With r²SCAN+rVV10, we obtain for Ag2 Hg1 S3 Se1 Sn1 (Cm) a distance to the next valence band of 0.03 eV. With r²SCAN+U, we obtain for Ni1 O6 Ru1 Sr2 (I4/m) a site moments (Ni) of 1.72 μB and a site moments (Ru) of 1.11 μB. With DFT-r2SCAN, we obtain for Ge1 Ir3 Zr2 (R3̄m) a volume of 17 Å³/atom. Calculations on Ga1 Hf3 Ni8 (R3m) with DFT-r2SCAN yield a mean Bader charge (Hf) of 1.55 e, a mean Bader charge (Ni) of -0.58 e and a mean Bader charge (Ga) of 0.01 e. With DFT-r2SCAN, we obtain for Co1 Mn2 S8 Ti2 (C2/m) a mean Bader basin volume (Co) of 10.6 Å³, a mean Bader basin volume (Mn) of 9.6 Å³, a mean Bader basin volume (Ti) of 8.7 Å³ and a mean Bader basin volume (S) of 22.7 Å³. With DFT-r2SCAN, we obtain for As2 Ca1 La1 Pt2 (P3̄m1) a wavelength (dip in reflectance) of 460 nm and a reflectance (dip in reflectance) of 31 %. Calculations on Ca1 Cl6 Hg2 (P1̄) with r²SCAN+rVV10 yield an electron mass (at 29° from [1−10]) of 0.45 m_e, an electron mass (at 18° from c) of 0.70 m_e and an electron mass (at 24° from [110]) of 0.78 m_e. Calculations on Ba1 F6 Mn1 Zn1 (P312) with r²SCAN+U yield an electron density of states mass of 0.34 m_e, an effective density of conduction states at 300 K of 4.9e+18 per cm³, a distance to the next conduction band of its spin of 2.64 eV, a distance to the conduction bottom of the other spin of 0.28 eV, a hole mass of 34 m_e and a hole density of states mass of 16 m_e. Calculations on C17H17ClN2O2 (Pc) with r²SCAN+rVV10 yield a nearest neighbours (C–Cl) of 1.74 Å. With DFT-r2SCAN, we obtain for KBr·H2O (Pmma) a r2SCAN gap without the coupling of 5.06 eV. With r²SCAN+rVV10, we obtain for Ce5 P6 Sr1 (C2/m) an electrons per atom (filled shells, Ce 5d) of 2.0, an electrons per atom (filled shells, Ce 4f) of 1.1, a band centre from the Fermi level (filled shells, Ce 4f) of -0.39 eV, an electrons per atom (filled shells, P 3p) of 3.9 and a band centre from the Fermi level (filled shells, P 3p) of -1.95 eV. With r²SCAN shifted to the HSE06 gap, we obtain for α-Pb3V2O8 (C2) a refractive index at 589 nm (along b) of 2.27, a refractive index at 589 nm (at 4° from c) of 2.28 and a refractive index at 589 nm (nearly perpendicular to the bc plane) of 2.42. With r²SCAN+rVV10, we obtain for Cs2 I5 Pa1 Se1 (I4mm) a bulk modulus of 14 GPa. Calculations on Br1 Pb2 S4 U1 (C2/m) with r²SCAN+rVV10 shifted to the HSE06 gap yield a refractive index at long wavelengths of 2.79, an electronic permittivity of 7.76, a refractive index at 589 nm of 3.13, a birefringence at long wavelengths of 0.414, a birefringence at 589 nm of 0.602 and an onset of direct absorption at 1 per μm of 2.27 eV. Calculations on Ag4In3 (I4/mmm) with DFT-r2SCAN yield a colour CIELAB (L*) of 89, a colour CIELAB (a*) of 2, a colour CIELAB (b*) of -2 and a colour CIELAB (C*) of 3. Calculations on Al2 Bi3 Cs3 (P2₁/m) with r²SCAN+rVV10 yield a mean electron mass of 0.64 m_e.